compound  system  method  remark  Ru 3d5/2 BE (vs. EF, one-point calibration to experiment) [eV]  Ru 3d5/2 chemical shift referenced to the substrate's own Ru 3d5/2 line [eV]  initial-state contribution to the Ru 3d5/2 core-level shift relative to the substrate peak [eV]  core-hole screening contribution to the Ru 3d5/2 BE shift relative to the substrate signal [eV]
pristine ruthenium (0001) substrate  surface Ru atom (bonded to 9 Ru, and to Cl and Al of the adsorbate; level with the adsorbate-free surface's top heavy atom; one of 2 alike) beside intact adsorbed AlMeCl2, coverage 0.99 per nm²  r2SCAN ΔSCF on r2SCAN+rVV10 geometries  its lab check passed, but had no case like this; at best metastable, as a reacted form is lower  279.77  -0.22  -0.18  -0.04